WMoS4, neutral W-on-Mo antisite in a sheet, 36-atom cell, from the pure elements by PET-MAD-S 1.6 (machine-learned potential) -> defect formation energy 0.21 eV
tetragonal C$_{2}$TaV [P4/mmm] by PET-OMat-S (machine-learned potential) -> elastic constant C44 157.7 GPa
cubic HfOS (001) surface [P2$_{1}$3], 8.4 Å thick film by CHGNet 0.3.0 (machine-learned potential) -> surface energy 0.83 J/m2
rhombohedral ordered Ge$_{0.7}$Si$_{0.3}$ [R3m], Mn atom occupying a Si lattice site (Mn$_\text{Si}$) (site 2 of 3), 11.1% Mn-doped by LDA (remark: doubtful: the moment doesn't fit the electron count, so bands are partly filled on this k-mesh) -> net spin moment of the cell 3.447 μB, largest spin moment on one atom 3.768 μB